| formula | symmetry | case | theory | result |
|---|---|---|---|---|
| CsFe2As2 | I4/mmm | (101) surface, 3.6 Å film | PW91 | electronic density of states near the Fermi level (within about 0.2 eV) 0.733 states/eV per atom; spin polarisation near the Fermi level -62.89 %; maximum atom-resolved spin moment 2.288 Bohr magnetons |
| AgGaNBr(11$\bar{2}$0) slab | R3m | t$_{film}$ = 5.0 Å | r²SCAN | surface energy 0.62 J/m^2 |